NpK3Sb2Te6 (C2/m, monoclinic), 121Sb Mössbauer spectrum by r²SCAN+rVV10 -> Sb isomer shift relative to InSb -7.26 mm/s, quadrupolar coupling constant at the Sb nucleus 0.95 mm/s, EFG tensor eigenvalue V_zz for Sb -2.18 ×10²¹ V/m², antimony electric field gradient (EFG) asymmetry parameter 0.04
V3Ta2P2 (C2/m, monoclinic) by r2SCAN meta-GGA -> 44 component of the elastic stiffness tensor in Voigt notation 146 GPa, 55 component of the elastic stiffness tensor in Voigt notation 122 GPa, 66 component of the elastic stiffness tensor in Voigt notation 150 GPa, 15 component of the elastic stiffness tensor in Voigt notation 11.7 GPa, 25 component of the elastic stiffness tensor in Voigt notation 6.7 GPa, 35 component of the elastic stiffness tensor in Voigt notation -1.0 GPa